At the r²SCAN level, a (010)-oriented surface of triclinic Pt2Cu13 (P-1) (10.7 Å slab) shows a D(E) averaged from about 0.2 eV below to about 0.2 eV above EF of 0.362 states/eV per atom.
At the r2SCAN+rVV10 level, a neutral Ca vacancy in CaPb2Te3 (P-3m1) (24-atom cell, from the pure elements) (remark: doubtful: it includes the strain energy of another functional's geometry) shows a ΔEf of 5.25 eV.